Calculated properties

DD-RSH-CAM predicts that substitutional F on the Se site (FSe) in 2H-molybdenum(IV) selenide has a transition level above valence band (+1/0) of 0.53 eV and a transition level below conduction band (+1/0) of 0.86 eV.

DFT-HSE06 gives a H interstitial (Hᵢ) in monoclinic lanthanum orthotantalate a transition level above valence band (+1/-1) of 4.23 eV and a transition level below conduction band (+1/-1) of 0.79 eV.